When a neutral S-site vacancy in a sheet of molybdenum(IV) sulfide (MoS$_2$) (supercell size: 36 atoms) is calculated with DFT-HSE06, the ionization potential is 6.26 eV.

When the (11-20) surface of trigonal MgTe$_2$Zn (space group #156) (d$_{slab}$ = 6.6 Å) is calculated with PBE+D3, the ionization potential is 5.48 eV.